Calculations on a 2D sheet of PbSnO2 (P21/m, #11) (1 monolayer) with rev-vdW-DF2 yield a valence band maximum below the vacuum level of 4.85 eV. With PBE+D3(BJ), we obtain for the (10-10) face of ordered Mg0.5Zn0.5O (R-3m, #166) (thickness t = 4.3 Å) a valence band maximum below the vacuum level of 4.01 eV. Calculations on the (001) surface of rutile HfO2 (P42/mnm) (6.4 Å film) with GGA-PBEsol yield a valence band maximum below the vacuum level of 6.50 eV. Calculations on the (110) face of LaTaN2O (Fmmm, #69) (thickness t = 5.6 Å) with WC yield a valence band maximum below the vacuum level of 3.89 eV. With PBE+D3(BJ), we obtain for the (010) surface of CdHgZnTe3 (Imm2) (11.4 Å film) a valence band maximum below the vacuum level of 5.06 eV. With revPBE, we obtain for the (11-20) face of ZnGeN2 (zinc germanium nitride) (P3m1, #156) (thickness t = 9.6 Å) a valence band maximum below the vacuum level of 4.98 eV. Calculations on a 2D sheet of ZrSSe (P-3m1, #164) (2L) with PBE+D3(BJ) yield a valence band maximum below the vacuum level of 6.39 eV. Calculations on the (100) surface of Au4NI (I-4m2) (3.6 Å film) with GGA-PBEsol yield a valence band maximum below the vacuum level of 4.52 eV. With r2SCAN meta-GGA, we obtain for the (001) face of TiGeO4 (P-421m, #113) (thickness t = 11.8 Å) a valence band maximum below the vacuum level of 6.17 eV. With AM05, we obtain for the (11-20) face of rhombohedral lithium niobate (R3c, #161) (thickness t = 7.7 Å) a valence band maximum below the vacuum level of 6.98 eV. Calculations on a 2D sheet of Pt3TeSSe4 with rev-vdW-DF2 (remark: doubtful) yield a valence band maximum below the vacuum level of 5.60 eV. Calculations on the (110) face of elpasolite Cs2KScCl6 (Fm-3m, #225) (thickness t = 7.8 Å) with GGA-PBE yield a valence band maximum below the vacuum level of 6.45 eV. Calculations on the (11-20) face of ordered NaCl0.5Br0.5 (R-3m, #166) (thickness t = 11.9 Å) with r2SCAN meta-GGA yield a valence band maximum below the vacuum level of 6.35 eV. With RPBE, we obtain for a sheet of SnSSe (remark: doubtful) a valence band maximum below the vacuum level of 6.10 eV. As measured, CdTe (F-43m) has an ionisation energy of 5.78 eV. With HSE06@PBE, we obtain for the (10-10) surface of wurtzite CdTe (P63mc) (4.0 Å film) a valence band maximum below the vacuum level of 5.73 eV. Calculations on a 2D sheet of BiSb3Se3Te3 (Cm, #8) (1 monolayer) with RPBE+D3 (remark: doubtful) yield a valence band maximum below the vacuum level of 4.85 eV.